Ce2NOCl in P2/m
functional: DFT-PBEsol
net spin moment: 0.4 μB/atom